DFT-PBE predicts that cubic HfO2 in Fm-3m (remark: doubtful: it includes the strain energy of another functional's geometry) has an E − E(P21/c) of 95.61 meV/atom.